Simulation summary

Pb2Mo in No. 180; PBE; density 12.46 g/cm³; mean distance to the nearest neighbour 3.000 Å; lattice constant a 5.547 Å; lattice constant c 7.659 Å; mean distance from the Pb site to its 10 nearest neighbours 3.130 Å